Calculated properties

When CrIrSe [Cmcm] is calculated with PBEsol+DMFT, the largest lasting moment of a d shell in the paramagnet is 0.229 μB, the largest instantaneous moment of a d shell is 1.998 μB and the mass enhancement of the quasiparticles is 1.231. We ran PBEsol+DMFT on SrCaIr2Fe2Si4 [C222] and found that its largest lasting moment of a d shell in the paramagnet is 0.430 μB, its largest instantaneous moment of a d shell is 1.734 μB and its mass enhancement of the quasiparticles is 1.360. We ran PBEsol+DMFT on TlRuIrSc$_3$ [I4/mmm] and found that its largest lasting moment of a d shell in the paramagnet is 0.074 μB, its largest instantaneous moment of a d shell is 1.444 μB and its mass enhancement of the quasiparticles is 1.028. When NiBi2 [C2/m] (+1.6% uniaxial strain along [001]) is calculated with PBEsol+DMFT, the largest lasting moment of a d shell in the paramagnet is 0.044 μB, the largest instantaneous moment of a d shell is 0.962 μB and the mass enhancement of the quasiparticles is 1.151. When Al4RhNi [I422] is calculated with PBEsol+DMFT, the largest lasting moment of a d shell in the paramagnet is 0.031 μB, the largest instantaneous moment of a d shell is 1.081 μB and the mass enhancement of the quasiparticles is 1.050. When CoTe [P6$_3$/mmc] is calculated with PBEsol+DMFT, the largest lasting moment of a d shell in the paramagnet is 0.324 μB, the largest instantaneous moment of a d shell is 1.402 μB and the mass enhancement of the quasiparticles is 1.631. When InTi$_2$N [R3m] is calculated with PBEsol+DMFT, the largest lasting moment of a d shell in the paramagnet is 0.130 μB, the largest instantaneous moment of a d shell is 1.564 μB and the mass enhancement of the quasiparticles is 1.199. When TiZrGe2As2 [P4mm] is calculated with PBEsol+DMFT, the largest lasting moment of a d shell in the paramagnet is 0.083 μB, the largest instantaneous moment of a d shell is 1.605 μB and the mass enhancement of the quasiparticles is 1.045. We ran PBEsol+DMFT on Mn4CoGa [C2/m] and found that its largest lasting moment of a d shell in the paramagnet is 1.635 μB, its largest instantaneous moment of a d shell is 2.517 μB and its mass enhancement of the quasiparticles is 2.845. When hexagonal TiB$_2$ is calculated with PBEsol+DMFT, the largest lasting moment of a d shell in the paramagnet is 0.000 μB, the largest instantaneous moment of a d shell is 1.552 μB and the mass enhancement of the quasiparticles is 1.085. We ran PBEsol+DMFT on Ni$_2$B [C2/m] and found that its largest lasting moment of a d shell in the paramagnet is 0.062 μB, its largest instantaneous moment of a d shell is 1.044 μB and its mass enhancement of the quasiparticles is 1.310. We ran PBEsol+DMFT on Nb$_2$CSb [P6$_3$/mmc] (on the lattice of Hf2CSb) and found that its largest lasting moment of a d shell in the paramagnet is 0.141 μB, its largest instantaneous moment of a d shell is 1.709 μB and its mass enhancement of the quasiparticles is 1.092. We ran PBEsol+DMFT on Ir$_4$Fe [I4/m] (remark: not the ground state) and found that its largest lasting moment of a d shell in the paramagnet is 1.666 μB, its largest instantaneous moment of a d shell is 2.352 μB and its mass enhancement of the quasiparticles is 2.153. When SnNiO$_3$ [R$\bar{3}$] (-2.25% uniaxial strain along [11-20], other dimensions held) is calculated with PBEsol+DMFT, the largest lasting moment of a d shell in the paramagnet is 1.885 μB and the largest instantaneous moment of a d shell is 1.916 μB. When AlPt$_2$TiCa [I$\bar{4}$m2] is calculated with PBEsol+DMFT, the largest lasting moment of a d shell in the paramagnet is 0.250 μB, the largest instantaneous moment of a d shell is 1.616 μB and the mass enhancement of the quasiparticles is 1.116. We ran PBEsol+DMFT on B2 NiAl [Pm-3m] and found that its largest lasting moment of a d shell in the paramagnet is 0.030 μB, its largest instantaneous moment of a d shell is 0.929 μB and its mass enhancement of the quasiparticles is 1.156. When Ag$_2$PdY$_3$ [P4/mmm] is calculated with PBEsol+DMFT, the largest lasting moment of a d shell in the paramagnet is 0.011 μB, the largest instantaneous moment of a d shell is 0.744 μB and the mass enhancement of the quasiparticles is 1.002. When VHfF$_6$ [Fm$\bar{3}$m] is calculated with PBEsol+DMFT, the largest lasting moment of a d shell in the paramagnet is 2.955 μB and the largest instantaneous moment of a d shell is 2.983 μB. When Co$_2$CsP$_2$ [I4/mmm] (+1.6% uniaxial strain along [001], other dimensions held) is calculated with PBEsol+DMFT, the largest lasting moment of a d shell in the paramagnet is 0.118 μB, the largest instantaneous moment of a d shell is 1.399 μB and the mass enhancement of the quasiparticles is 1.236. We ran PBEsol+DMFT on Ag$_3$Ti$_5$ [P$\bar{4}$m2] and found that its largest lasting moment of a d shell in the paramagnet is 0.587 μB, its largest instantaneous moment of a d shell is 1.766 μB and its mass enhancement of the quasiparticles is 1.323. When MoW$_5$N$_6$ [P3m1] is calculated with PBEsol+DMFT, the largest lasting moment of a d shell in the paramagnet is 0.128 μB, the largest instantaneous moment of a d shell is 1.750 μB and the mass enhancement of the quasiparticles is 1.020. When MnCN$_2$ [P$\bar{6}$m2] is calculated with PBEsol+DMFT, the largest lasting moment of a d shell in the paramagnet is 4.730 μB and the largest instantaneous moment of a d shell is 4.758 μB. We ran PBEsol+DMFT on Ga$_2$AlCo$_2$ [P$\bar{3}$m1] and found that its largest lasting moment of a d shell in the paramagnet is 0.205 μB, its largest instantaneous moment of a d shell is 1.359 μB and its mass enhancement of the quasiparticles is 1.402. We ran PBEsol+DMFT on AlNiLa [P4/nmm] and found that its largest lasting moment of a d shell in the paramagnet is 0.044 μB, its largest instantaneous moment of a d shell is 0.985 μB and its mass enhancement of the quasiparticles is 1.080.